DFT results

SnGeTe3S (space group P1) was studied in PET-MAD-S 1.6+D3(BJ) (machine-learned potential) (remark: doubtful: the cell and its end members may not have kept one structure), where its mixing enthalpy with respect to I-4 SnGeS4 and I-4 SnGeTe4 equals 9.380 meV atom⁻¹.